Simulation summary

| Compound | System | Method | Remark | Result |
|---|---|---|---|---|
| MoSe₂(0001)/BaMg₂Sb₂(0001) interface | - | r²SCAN+rVV10 with HSE06 band edges | - | valence band discontinuity ΔEv (positive if higher in the film) -0.94 eV; conduction band discontinuity ΔEc (positive if higher in the film) -0.71 eV |
| film of YIr₂ on Si(111) | - | r²SCAN with HSE06 band edges | this method failed its lab check | Schottky barrier Φn 0.56 eV; Schottky barrier Φp 0.56 eV |
| film of ZrCu₅ on Ge(111) | - | r2SCAN | - | areal energy density of the interface 0.27 J m⁻² |
| S_Si substitutional defect at the interface between Al(001) and Si(001) | 0.42×10¹⁴ per cm² | r2SCAN | the contact is strongly strained; the reference site may not be converged; an idealized interface; this method failed its lab check | segregation energy from bulk Si -2.72 eV |